Calculated properties

According to HSE06 on r2SCAN geometries, a Zn atom (neighbours O at 2.09, 2.11, 2.11 and 2.28 Å; H at 1.61 Å; nearest metal Zn at 2.75 Å; 1.61 Å from the defect) at interstitial H (charge -1; as H on metal; nearest metals Zn at 1.6 Å, Zn at 1.8 Å, In at 2.7 Å, In at 2.7 Å and Zn at 3.2 Å) in amorphous InGaZnO4 (remark: such values missed their lab check; a learned potential made the glass; usually not the lowest form at this charge; includes a lasting rearrangement of the glass) has a C_Q (e²qQ/h) of ⁶⁷Zn of -13.1 MHz and an electric-field-gradient (EFG) asymmetry η of 0.59.